Calculated properties

oxygen vacancy with incorporated nitrogen near the interface between amorphous HfO2 and the amorphous In2O3 beneath it, depth in a-HfO2 = 5.4 Å, relative to interface 1 by HSE06 hybrid DFT (remark: one site in one model; the passivant doesn't stay bonded at the defect; the defect moves or rebonds away from this site; a nearby site is lower; a lower state of another sort isn't counted; includes a wider rearrangement of the stack; an unsure charge correction; this method missed its lab check) -> trap energy E_T − E_V for the +5/+4 transition, with respect to the a-In2O3 valence band 1.58 eV